Computed values

Calculations on Cu on Zr's site in monoclinic ZrO2 in P21/c (in its lowest form at each charge) with HSE06 (remark: the spin is unsure; not checked against measurements) yield a lowest principal value of the elastic dipole (positive if it expands the crystal) (charge -1, Fermi level at the valence band top) of -7.3 eV, a middle principal value of the elastic dipole (positive if it expands the crystal) (charge -1, Fermi level at the valence band top) of 1.9 eV and a highest principal value of the elastic dipole (positive if it expands the crystal) (charge -1, Fermi level at the valence band top) of 2.3 eV.
Calculations on a C atom (in C4H12N2Si; bonded to 2 H and N) of the adsorbed product of the step O-SiH(NMe2)2* + H → O-SiH(NMe2)(NMeCH2)* + H2 (earlier: SiH(NMe2)3 binds at O-H and loses NMe2 as HNMe2) on (101)-oriented α-cristobalite SiO2 with a single-silanol surface concentration of 4.9 × 10¹⁴ cm⁻² (adsorbed at a surface density of 0.61 × 10¹⁴ per cm²) with r²SCAN on r²SCAN+rVV10 geometries (remark: the product may have lower forms) yield a Bader charge of C (ground state) of 0.28 e, a Bader charge of C (with the core hole, counting its charge) of -0.68 e, a local spin moment of C (ground state) of 0.33 μB, a local spin moment of C (with the core hole) of 0.22 μB and an adsorbate's gain of Bader electrons with the core hole (which overstates the charge transfer) of 0.12.
Calculations on an O atom (bonded to 4 In; 3.69 Å from the defect) at interstitial H (charge -1; as H on metal; nearest metals In at 1.8 Å, In at 2.0 Å, In at 2.2 Å, In at 3.0 Å and In at 3.4 Å) in amorphous In2O3 with HSE06 on r²SCAN geometries (remark: such values missed their lab check; a learned potential made the glass; usually not the lowest form at this charge; includes a lasting rearrangement of the glass) yield a quadrupole coupling C_Q of ¹⁷O of 1.46 MHz.
With HSE06, we obtain for B_Ga in wurtzite gallium mononitride (most stable geometry for each charge state) (remark: not checked against measurements) a change in formation energy at a hydrostatic volume change of -1.5% (charge 0) of -256 meV, a change in formation energy at a hydrostatic volume change of +1.5% (charge 0) of 246 meV, a change in formation energy at -2% biaxial strain in the (001) plane (charge 0) of -543 meV, a change in formation energy at +2% biaxial strain in the (001) plane (charge 0) of 489 meV, a change in formation energy at -1% strain under uniaxial stress along [100] (charge 0) of -88 meV and a change in formation energy at +1% strain under uniaxial stress along [100] (charge 0) of 87 meV.